Calculated properties

Calculations on HgO in F-43m with PBE with spin-orbit coupling yield an Eg (PBE+SOC) of 0.17 eV.
Calculations on Li2InBi in Fm-3m with PBE with spin-orbit coupling yield an Eg (PBE+SOC) of 0.00 eV.